Simulation summary

Sr3Ga2Ge2 (space group Immm, orthorhombic) | r2SCAN meta-GGA | ε2^inter(3 eV) 12 | ε2^inter(5 eV) 6.9
Pt2Cu2Au (space group Cmmm, orthorhombic) | r2SCAN meta-GGA | ε2^inter(0.5 eV) 66 | ε2^inter(0.75 eV) 55 | ε2^inter(1 eV) 42 | ε2^inter(1.25 eV) 34 | ε2^inter(1.5 eV) 29 | ε2^inter(2 eV) 17